{"compound": "sodium lutetium sulfide", "space_group": "R-3m", "method": "r²SCAN", "closest Lu–S contact distance [Å]": 2.69, "closest Na–S contact distance [Å]": 2.89}
{"compound": "ordered CaSe0.5S0.5", "space_group": "R-3m", "method": "r²SCAN", "closest Ca–S contact distance [Å]": 2.87, "closest Ca–Se contact distance [Å]": 2.94}
{"compound": "Ca2ZnP2", "space_group": "Cmc21", "method": "r²SCAN", "closest Zn–P contact distance [Å]": 2.41, "closest Ca–P contact distance [Å]": 2.81}
{"compound": "lithium indium tungstate", "space_group": "C2/c", "method": "r²SCAN", "closest W–O contact distance [Å]": 1.78, "closest Li–O contact distance [Å]": 2.05, "closest In–O contact distance [Å]": 2.12}
{"compound": "NbO2", "space_group": "P21/c", "method": "r²SCAN", "closest Nb–O contact distance [Å]": 1.97}
{"compound": "Ca122", "space_group": "I4/mmm", "method": "r²SCAN", "closest Fe–As contact distance [Å]": 2.42, "closest Ca–As contact distance [Å]": 3.20}
{"compound": "CaH2P2O7", "space_group": "C2/c", "method": "r²SCAN", "closest H–O contact distance [Å]": 1.01, "closest P–O contact distance [Å]": 1.48, "closest Ca–O contact distance [Å]": 2.24}
{"compound": "Ba2In2O5", "space_group": "C2/c", "method": "r²SCAN", "closest In–O contact distance [Å]": 2.08, "closest Ba–O contact distance [Å]": 2.65}
{"compound": "K2NiAs2", "space_group": "Cmcm", "method": "r2SCAN+rVV10", "closest Ni–As contact distance [Å]": 2.34, "closest K–Ni contact distance [Å]": 3.19, "closest K–As contact distance [Å]": 3.34}
{"compound": "BaGa2(P2O7)2", "space_group": "P-1", "method": "r²SCAN", "closest P–O contact distance [Å]": 1.49, "closest Ga–O contact distance [Å]": 1.93, "closest Ba–O contact distance [Å]": 2.75}
{"compound": "orthorhombic perovskite NdTiO3", "method": "r2SCAN+U", "closest Ti–O contact distance [Å]": 2.03, "closest Nd–O contact distance [Å]": 2.35}
{"compound": "CrVO3", "space_group": "R3c", "method": "r2SCAN+U", "closest Cr–O contact distance [Å]": 1.97, "closest V–O contact distance [Å]": 1.98}